Calculated properties

1. Cs2RbTaS2Se2 (Ccc2): DFT-HSE06 energy of formation -1.3 eV per atom
2. Sb4TeSe3Br4 (P3m1): DFT (LDA) energy of formation -0.5 eV per atom
3. cubic Cu₆SnTeS₈ (#216): DFT-r2SCAN energy of formation -0.2 eV per atom
4. monoclinic Ag₃TlGa₂Se₆ (#12): PET-OMAD-S (machine-learned potential) energy of formation -0.2 eV per atom